First-principles data

According to r2SCAN+rVV10, Mo1 S8 Ta3 (space group Cm, #8) has an energy above competing phases of -1 meV/atom and a states at Fermi level of 0.20 per eV per atom.

According to r2SCAN+rVV10, Al1 B3 O9 Tl2 (space group C2/c, #15) has a computed band gap of 2.21 eV.

At the a learned potential, on a structure that the potential relaxed and DFT didn't level, Be3 K2 P3 (space group P63/mcm, #193) shows a volume by a learned potential, on a structure that it relaxed and DFT didn't of 22.74 Å³ per atom, a formation energy by a learned potential, on a structure that it relaxed and DFT didn't of -0.320 eV per atom and an energy above rivals by a learned potential, on a structure that it relaxed and DFT didn't of 206 meV per atom.

At the r²SCAN level, hexagonal hafnium diboride shows a density of 11.20 g/cm³, an energy above competing phases of -273 meV/atom, a cohesive energy of 7.34 eV/atom and a states at Fermi level of 0.09 per eV per atom. Experiment gives it a density of 11.2 g/cm³ (ceramic, bulk density) and a cohesive energy of 494 kcal/mol, or 7.14 eV per atom (derived from the formation enthalpy).

According to r²SCAN, MnFeAs (space group P-62m) has a density of 7.26 g/cm³, an energy above competing phases of 91 meV/atom, a cohesive energy of 3.79 eV/atom and a states at Fermi level of 0.40 per eV per atom.

According to r²SCAN, La3BiO3 (space group Pnnm) (elements: metals) has an energy of the cheapest swap of two unlike atoms of 4.96 eV.

According to r2SCAN+rVV10, Cs2 Ge3 Te4 (space group P-3, #147) has a computed least direct gap of 0.98 eV.

At the r²SCAN level, Al2 As4 Mg1 Sn1 (space group I-4, #82) shows a net moment of 0.00 μB per atom.

According to r2SCAN+rVV10, LaOBr (lanthanum oxybromide) (space group P4/nmm, #129) has a bulk modulus of 59 GPa.

At the r²SCAN level, Mn7Al2Bi6 (space group C2/m) shows a shear modulus of 24 GPa and a Young's modulus of 62 GPa.

According to r2SCAN+rVV10, the B12 Ba11 Ca7 N24(1 0 -1) surface (space group C2/m, #12) (remark: may be polar) has a surface energy of 1.19 J/m².

According to r²SCAN, C18 Cu1 Hf18 N9 Nb8 (space group R-3m, #166) (spin-paired calculation) has an energy of formation of -1.18 eV per atom.

According to r²SCAN, O48 Os1 Te15 (space group R-3, #148) has a shear modulus of 114 GPa and a Young's modulus of 255 GPa.

According to HSE06, Fe2 Ni11 O14 (space group P-1, #2) has a computed least direct gap of 3.58 eV, a density of 6.40 g/cm³ and an energy above competing phases of 36 meV/atom.

According to derived from HSE06, and from the study of self-trapping (r2SCAN, with the carrier's self-interaction removed), Br2 Cs2 F4 Te1 (space group P-1, #2) has a computed band gap less the depth of the self-trapped hole's level of 1.68 eV.

At the r2SCAN+rVV10 level, Bi3 Rh1 (space group Im-3, #204) shows a volume of 28.1 Å³ per atom.